## NbTaAgLiO6 (R3, no. 146)
r2SCAN results
Debye temperature from elastic constants: 408.6 K